| Formula | Case | Functional | Remark | Thermochemical threshold at 0 K [eV] |
|---|---|---|---|---|
| gas-phase DEA channel Co(CO)(NO)(N₂) + e⁻ → Co(CO)(N₂)⁻ + NO | - | ωB97M-V//ωB97X-D3(BJ) | not checked against measurements; spin-contaminated | 0.98 |
| the gas-phase dissociative ionization e⁻ + SiMe2(SiH3) → SiMe2⁺ + SiH3 + 2 e⁻ | - | CCSD(T)//ωB97X-D3(BJ) | not checked against measurements | 10.08 |
| the gas-phase dissociative ionization e⁻ + TiOI → TiI + O⁺ + 2 e⁻ | - | r²SCAN-D4//ωB97X-D3(BJ) | not checked against measurements | 20.81 |
| gas-phase dissociative ionization e⁻ + GaMe(NMe3) → GaMe + NMe3⁺ + 2 e⁻ | - | r²SCAN-D4//ωB97X-D3(BJ) | not checked against measurements | 7.98 |
| gas-phase dissociative ionization e⁻ + Cu(acac)(N2) → Cu(N2)⁺ + acac + 2 e⁻ | acac: acetylacetonato | PBE0-D3(BJ)//ωB97X-D3(BJ) | not checked against measurements | 10.94 |
| the gas-phase ion-pair formation e⁻ + SiH2(SH) → SiH(SH)⁺ + H⁻ + e⁻ | - | PBE0-D3(BJ)//ωB97X-D3(BJ) | not checked against measurements | 10.45 |
| the gas-phase dissociative ionization e⁻ + MoCpCl2 → MoCpCl⁺ + Cl + 2 e⁻ | - | PBE0-D3(BJ)//ωB97X-D3(BJ) | not checked against measurements | 10.41 |
| gas-phase dissociative electron attachment e⁻ + Hf(OMe)4(NCMe) → Hf(OMe)3(NCMe)⁻ + OCH3 | NCMe: acetonitrile | B2GP-PLYP-D3(BJ)//ωB97X-D3(BJ) | not checked against measurements | 3.88 |
| the gas-phase ion-pair formation e⁻ + IrO2F → IrO2⁺ + F⁻ + e⁻ | - | B2GP-PLYP-D3(BJ)//ωB97X-D3(BJ) | not checked against measurements | 10.98 |
| gas-phase dissociative electron attachment e⁻ + Ta(NtBu)(NEtMe)3 → Ta(NEtMe)3⁻ + NtBu | - | B2GP-PLYP-D3(BJ)//ωB97X-D3(BJ) | not checked against measurements; the double hybrid and the other functionals disagree; spin-contaminated; an electronic state is unsure | 6.91 |
| gas-phase dissociative ionization e⁻ + Ir(hfac)(CO) → Ir(CO)⁺ + hfac + 2 e⁻ | hfac: hexafluoroacetylacetonato | PBE0-D3(BJ)//ωB97X-D3(BJ) | not checked against measurements | 12.32 |
| gas-phase dissociative ionization e⁻ + SiEt(NMe2)3 → SiEt(NMe2)2⁺ + NMe2 + 2 e⁻ | - | ωB97M-V//ωB97X-D3(BJ) | not checked against measurements | 9.22 |
| the gas-phase dissociative ionization e⁻ + CuBr → Cu + Br⁺ + 2 e⁻ | - | CCSD(T)//ωB97X-D3(BJ) | not checked against measurements; includes a large, rough spin-orbit shift | 14.95 |
| electron-attachment-induced cleavage of vapor-phase TiHCl₃ into neutral TiHCl₂ and the atomic chlorine anion | - | ωB97M-V//ωB97X-D3(BJ) | not checked against measurements; unsure, as CCSD(T) disagrees | 0.41 |
| the gas-phase dissociative ionization e⁻ + AuCl(N2) → AuCl + N2⁺ + 2 e⁻ | - | PBE0-D3(BJ)//ωB97X-D3(BJ) | not checked against measurements | 17.02 |
| Pd(O₂CH)⁺ + O₂CH + 2e⁻ channel in electron ionization of gas-phase Pd(O₂CH)₂ | - | ωB97M-V//ωB97X-D3(BJ) | not checked against measurements | 12.40 |
| F⁺ fragment ion production via e⁻ + WF₆ → WF₅ + F⁺ + 2e⁻ in the gas phase | - | r²SCAN-D4//ωB97X-D3(BJ) | not checked against measurements | 22.94 |
| gas-phase dipolar dissociation e⁻ + MoO → Mo⁺ + O⁻ + e⁻ | - | B2GP-PLYP-D3(BJ)//ωB97X-D3(BJ) | not checked against measurements | 11.05 |
| PF₃⁻ formation from RhCl(PF₃)₂ by gas-phase DEA with loss of neutral RhCl(PF₃) | - | ωB97M-V//ωB97X-D3(BJ) | not checked against measurements; a ground state's spin is unsure | 2.20 |
| Ir(SiH₃)(CO)⁻ + CO⁺ ion-pair channel of gas-phase Ir(SiH₃)(CO)₂ under electron impact | - | PBE0-D3(BJ)//ωB97X-D3(BJ) | not checked against measurements; includes a large, rough spin-orbit shift | 14.11 |
| H⁺ fragment ion production via e⁻ + SO(OH)₂ → SO₂(OH) + H⁺ + 2e⁻ in the gas phase | parent molecule: sulfurous acid | CCSD(T)//ωB97X-D3(BJ) | not checked against measurements | 17.34 |
| WOCl₄⁻ + H₂O⁺ ion-pair channel of gas-phase WOCl₄(OH₂) under electron impact | - | B2GP-PLYP-D3(BJ)//ωB97X-D3(BJ) | not checked against measurements | 9.59 |
| the gas-phase dissociative electron attachment e⁻ + SbO2Br → SbOBr + O⁻ | - | B2GP-PLYP-D3(BJ)//ωB97X-D3(BJ) | not checked against measurements | 0.82 |
| gas-phase dissociative ionization e⁻ + MoCpH → MoH⁺ + Cp + 2 e⁻ | - | CCSD(T)//ωB97X-D3(BJ) | not checked against measurements; a large triples correction; a ground state's spin is unsure | 10.89 |
| CF₃⁻ formation from C₃F₆ by gas-phase DEA with loss of neutral C₂F₃ | parent molecule: hexafluoropropene | PBE0-D3(BJ)//ωB97X-D3(BJ) | not checked against measurements | 3.01 |
| the gas-phase ion-pair formation e⁻ + ZrCl2(NEt2) → ZrCl(NEt2)⁺ (rearranged) + Cl⁻ + e⁻ | - | PBE0-D3(BJ)//ωB97X-D3(BJ) | not checked against measurements | 7.58 |
| gas-phase ion-pair formation e⁻ + Ga(iPr)2 → Ga(iPr)⁺ + iPr⁻ + e⁻ | - | CCSD(T)//ωB97X-D3(BJ) | not checked against measurements | 8.50 |
| gas-phase ion-pair formation e⁻ + Ir(thd)(CO) → Ir(thd)⁻ + CO⁺ + e⁻ | thd: 2,2,6,6-tetramethyl-3,5-heptanedionato | ωB97M-V//ωB97X-D3(BJ) | not checked against measurements; a ground state's spin is unsure | 16.51 |
| gas-phase dissociative ionization e⁻ + CrO2HEt → CrO2H + C2H5⁺ + 2 e⁻ | - | PBE0-D3(BJ)//ωB97X-D3(BJ) | not checked against measurements; the double hybrid and the other functionals disagree | 10.42 |
| RuH₂(CO)⁻ + CO⁺ ion-pair channel of gas-phase RuH₂(CO)₂ under electron impact | - | PBE0-D3(BJ)//ωB97X-D3(BJ) | not checked against measurements | 14.77 |
| MoCl₂(CO)₂⁻ + CO⁺ ion-pair channel of gas-phase MoCl₂(CO)₃ under electron impact | - | PBE0-D3(BJ)//ωB97X-D3(BJ) | not checked against measurements; a ground state's spin is unsure | 12.18 |
| the gas-phase dissociative electron attachment e⁻ + AlCl2(OtBu) → AlCl2⁻ + OtBu | - | PBE0-D3(BJ)//ωB97X-D3(BJ) | not checked against measurements | 2.45 |